Computed values

When a hafnium-for-titanium substitution (Hf_Ti) in Ti2Mo3Si3 (C2/c) (1/8 substitution) is calculated with WC, the D(E) averaged from about 0.4 eV below to about 0.4 eV above E_F is 0.635 states/eV per atom.
When MgPd2As (Pnma) is calculated with DFT (r2SCAN), the D(E) averaged from about 0.4 eV below to about 0.4 eV above E_F is 0.315 states/eV per atom.
When MgPdNiIn (F-43m) is calculated with WC, the D(E) averaged from about 0.4 eV below to about 0.4 eV above E_F is 0.505 states/eV per atom.
We ran r²SCAN+SOC on a hafnium-for-calcium substitution (Hf_Ca) in Ca2Ni3GaSi4 (P-4m2) (1/8 substitution) and found that its D(E) averaged from about 0.4 eV below to about 0.4 eV above E_F is 0.353 states/eV per atom.
We ran DFT-PBEsol on Pd2AuAgSn4 (P2/m) and found that its D(E) averaged from about 0.4 eV below to about 0.4 eV above E_F is 0.372 states/eV per atom.
When a neutral manganese antisite on the palladium site (Mn_Pd) (site 3 of 4) in Nb2MnPd9 (P4/mmm) (24-atom supercell) is calculated with DFT (r2SCAN), the D(E) averaged from about 0.4 eV below to about 0.4 eV above E_F is 0.396 states/eV per atom, the near-E_F spin polarization is -32.35 %, the net spin magnetization integrated over the cell is 11.88 μB and the highest spin magnetic moment among all atomic sites is 4.423 μB.
When a neutral vacancy on the sulfur sublattice (v_S) (site 1 of 3) in Ba2VS4 (P21/m) (28-atom supercell) is calculated with r²SCAN+D3(BJ)-ATM, the D(E) averaged from about 0.4 eV below to about 0.4 eV above E_F is 0.277 states/eV per atom, the near-E_F spin polarization is 99.87 %, the net spin magnetization integrated over the cell is 6 μB and the highest spin magnetic moment among all atomic sites is 1.683 μB.
When a neutral Y-on-Pd antisite (next to 3 Tl and 6 Y) in YPdTl (P31m) (27-atom cell) is calculated with DFT (r2SCAN), the D(E) averaged from about 0.4 eV below to about 0.4 eV above E_F is 0.564 states/eV per atom.
When a strontium-for-calcium substitution (Sr_Ca) in Ca2RhAl3 (R-3m) (1/8 substitution) is calculated with hybrid DFT (HSE06), the D(E) averaged from about 0.4 eV below to about 0.4 eV above E_F is 0.401 states/eV per atom.
When Nb2W2CN3 (P3m1) is calculated with HISS, the D(E) averaged from about 0.4 eV below to about 0.4 eV above E_F is 0.208 states/eV per atom.
When Sb substituting for P in SrRhPF (P4/nmm) (1 in 8) is calculated with hybrid DFT (HSE06), the D(E) averaged from about 0.4 eV below to about 0.4 eV above E_F is 0.329 states/eV per atom.
We ran DFT (r2SCAN) on a mercury-for-aluminum substitution (Hg_Al) in V3Al (Pm-3n) (1/8 substitution) and found that its D(E) averaged from about 0.4 eV below to about 0.4 eV above E_F is 1.243 states/eV per atom, its near-E_F spin polarization is -8.35 %, its net spin magnetization integrated over the cell is 9.813 μB and its highest spin magnetic moment among all atomic sites is 0.334 μB.
When HfNb2Ti3C6 (C2/m) is calculated with HSE12s, the D(E) averaged from about 0.4 eV below to about 0.4 eV above E_F is 0.218 states/eV per atom.
We ran HSE12 on a tantalum-for-hafnium substitution (Ta_Hf) in HfGe2 (P3212) (1/9 substitution) and found that its D(E) averaged from about 0.4 eV below to about 0.4 eV above E_F is 0.258 states/eV per atom.
We ran hybrid DFT (HSE06) on a neutral aluminum antisite on the yttrium site (Al_Y) in YSc2RhAl3Si2 (Amm2) (36-atom supercell) and found that its D(E) averaged from about 0.4 eV below to about 0.4 eV above E_F is 0.245 states/eV per atom.
When a neutral vacancy on the platinum sublattice (V_Pt) in Co2Pt (Pnma) (24-atom supercell) is calculated with DFT-PBEsol, the D(E) averaged from about 0.4 eV below to about 0.4 eV above E_F is 1.128 states/eV per atom, the near-E_F spin polarization is -57.92 %, the net spin magnetization integrated over the cell is 30.99 μB and the highest spin magnetic moment among all atomic sites is 1.853 μB.
We ran DFT-PBEsol on a sulfur-for-nitrogen substitution (S_N) in MnN (I4/mmm) (1/16 substitution) and found that its D(E) averaged from about 0.4 eV below to about 0.4 eV above E_F is 0.565 states/eV per atom, its near-E_F spin polarization is 0.11 %, its net spin magnetization integrated over the cell is 0.516 μB and its highest spin magnetic moment among all atomic sites is 2.883 μB.
When Sr2Au3Zn4Al (P-4m2) is calculated with OFR2, the D(E) averaged from about 0.4 eV below to about 0.4 eV above E_F is 0.442 states/eV per atom.
We ran DFT (LDA) on AlGa2PAs2 (C2/m) and found that its D(E) averaged from about 0.4 eV below to about 0.4 eV above E_F is 0.463 states/eV per atom.
We ran OFR2 on V3B2 (P4/mbm) and found that its D(E) averaged from about 0.4 eV below to about 0.4 eV above E_F is 0.390 states/eV per atom.
When a neutral Sn-on-Ti antisite in TiNbZnSn (Pmmm) (32-atom cell) is calculated with DFT (r2SCAN), the D(E) averaged from about 0.4 eV below to about 0.4 eV above E_F is 0.476 states/eV per atom.
When a copper-for-iridium substitution (Cu_Ir) in Sr2Ca6Ir (Fm-3m) (1/4 substitution) is calculated with DFT (r2SCAN), the D(E) averaged from about 0.4 eV below to about 0.4 eV above E_F is 0.893 states/eV per atom.
We ran DFT (r2SCAN) on RbEuS2 (R-3m) and found that its D(E) averaged from about 0.4 eV below to about 0.4 eV above E_F is 0.552 states/eV per atom, its near-E_F spin polarization is 93.94 % and its highest spin magnetic moment among all atomic sites is 6.371 μB.
We ran DFT (r2SCAN) on a neutral silver antisite on the gold site (Ag_Au) (next to 8 Ag and 4 Au) in Au3Ag2 (P4/m) (30-atom supercell) and found that its D(E) averaged from about 0.4 eV below to about 0.4 eV above E_F is 0.248 states/eV per atom.